Calculated properties

| Formula | System | Theory | Remark | Thermodynamic charge-state transition energy (+3/+2) measured from the valence band top of amorphous ZrO₂ [eV] |
|---|---|---|---|---|
| an O vacancy with added H near the interface of amorphous ZrO2 on amorphous Al2O3 | 1.9 Å into the amorphous Al2O3 from interface 1 | hybrid DFT (HSE06) | one site in one model; one charge is only metastable; the passivant doesn't stay bonded at the defect; includes a wider rearrangement of the stack; this method missed its lab check | 5.37 |